| Crystal | System | Theory | Remark | Ti 2p3/2 core-level shift with respect to the substrate line [eV] |
|---|---|---|---|---|
| pristine TiN(100) | surface Ti atom (bonded to 5 N, and to N of the adsorbate; 0.1 Å below the adsorbate-free surface's top heavy atom; one of 2 alike) beside reacted NF3 (split into N (on N and Ti) and 3 × F (on Ti)), adsorbed at a surface density of 0.86 × 10¹⁴ per cm² | PBEsol ΔSCF on r2SCAN+rVV10 geometries | its lab check passed, but had no case like this; other products may be lower | 0.09 |